Formula	Symmetry	Method	Result
monoclinic BaBiAuSe$_3$	No. 11	r2SCAN+rVV10	electron effective mass along b 0.29 m₀; conduction-band effective mass at 3° from the a axis 0.31 m₀; effective electron mass at 3° to the ab-plane normal 1.1 m₀
Ca3Hf3MoN8	R-3m	r²SCAN	in-plane (ab) electron effective mass 0.39 m₀; conduction-band effective mass along c 0.50 m₀
monoclinic BaPdPuS$_3$	No. 11	r²SCAN	electron effective mass along b 12 m₀; conduction-band effective mass at 18° from the a axis 20 m₀; effective electron mass at 18° to the ab-plane normal 31 m₀
trigonal Tl$_3$Mn$_2$SnF$_9$	No. 164	r2SCAN+U	in-plane (ab) electron effective mass 1.0 m₀; conduction-band effective mass along c 0.74 m₀
rhombohedral Ca$_3$EuBr$_8$	No. 166	r2SCAN+rVV10	in-plane (ab) electron effective mass 0.56 m₀
tetragonal K$_2$Mg$_2$InCl$_7$	No. 139	r2SCAN+rVV10	in-plane (ab) electron effective mass 0.70 m₀; conduction-band effective mass along c 3.5 m₀
triclinic V(SO$_4$)$_2$	No. 1	r2SCAN+U	electron effective mass m$_e$* at 10° to [1−1−1] 10 m₀; electron effective mass m$_e$* at 15° to [01−1] 16 m₀; conduction-band effective mass at 15° from the a axis 34 m₀
orthorhombic CsCN$_7$	No. 19	r²SCAN	effective mass of electrons along the crystallographic a axis 6.5 m₀; electron effective mass along b 8.5 m₀
tetragonal RaCaGe	No. 129	r²SCAN	in-plane (ab) electron effective mass 0.15 m₀; conduction-band effective mass along c 1.4 m₀
CsCaAlF6	Imma	r²SCAN	effective mass of electrons along the crystallographic a axis 0.51 m₀; electron effective mass along b 0.53 m₀; conduction-band effective mass along c 0.53 m₀
tetragonal AlZrSbO$_6$	No. 102	r²SCAN	in-plane (ab) electron effective mass 1.5 m₀; conduction-band effective mass along c 0.56 m₀
monoclinic Sr$_2$CuRuO$_6$	No. 8	r²SCAN	conduction-band effective mass at 11° from the c axis 2.8 m₀; electron effective mass along b 3.2 m₀; electron mass in a direction 11° away from the perpendicular to the b–c plane 7.6 m₀
YVW2O8	P2/c	r2SCAN+U	conduction-band effective mass at 5° from the c axis 2.1 m₀; electron effective mass along b 4.4 m₀; electron mass in a direction 5° away from the perpendicular to the b–c plane 15 m₀
C12H6CdF2N2O4	C2/c	r2SCAN+rVV10	electron mass in a direction 10° away from the perpendicular to the b–c plane 1.8 m₀; conduction-band effective mass at 10° from the c axis 3.0 m₀; electron effective mass along b 6.5 m₀
trigonal Ba$_3$CdNb$_2$O$_9$	No. 164	r²SCAN	in-plane (ab) electron effective mass 1.2 m₀; conduction-band effective mass along c 3.5 m₀
orthorhombic NiMoO(PO$_4$)$_2$	No. 62	r2SCAN+U	electron effective mass along b 1.6 m₀; effective mass of electrons along the crystallographic a axis 15 m₀; conduction-band effective mass along c 44 m₀
trigonal KPbVCl$_6$	No. 149	r2SCAN+U+rVV10	in-plane (ab) electron effective mass 15 m₀; conduction-band effective mass along c 4.5 m₀
LiCuPuSe3	Cmcm	r²SCAN	effective mass of electrons along the crystallographic a axis 4.8 m₀; conduction-band effective mass along c 16 m₀
Rb2KMnO4	Imm2	r2SCAN+U	electron effective mass along b 4.1 m₀; effective mass of electrons along the crystallographic a axis 6.6 m₀; conduction-band effective mass along c 9.1 m₀
Au4ICl3	Cmm2	r2SCAN+rVV10	effective mass of electrons along the crystallographic a axis 0.82 m₀; electron effective mass along b 0.89 m₀; conduction-band effective mass along c 1.2 m₀
Cu2MgSiTe4	I-42m	r2SCAN+rVV10	in-plane (ab) electron effective mass 0.34 m₀; conduction-band effective mass along c 0.57 m₀
C11H11BrO2S	Cc	r2SCAN+rVV10	conduction-band effective mass at 9° from the c axis 3.0 m₀; electron effective mass along b 5.9 m₀; electron mass in a direction 9° away from the perpendicular to the b–c plane 9.2 m₀
trigonal AcScIrO$_6$	No. 149	r²SCAN	in-plane (ab) electron effective mass 7.4 m₀; conduction-band effective mass along c 6.6 m₀
triclinic (NO)(IF$_5$)(NO$_3$)	No. 2	r2SCAN+rVV10	effective mass of electrons along the crystallographic a axis 1.9 m₀